CH2NCH adsorbed on Cu(111) | rev-vdW-DF2 | q_Bader(ads): -0.49 e | ΔWF on adsorption, 0.9 nm² per adsorbate: -0.60 eV | highest adsorbate normal-mode frequency (harmonic approximation): 3121 cm^-1